Computed values

## gas-phase dissociative electron attachment e⁻ + SiH2(NEtMe) → SiH(NEtMe) + H⁻
CCSD(T)//ωB97X-D3(BJ) results
remark: not checked against measurements
thermochemical threshold energy at 0 K: 1.38 eV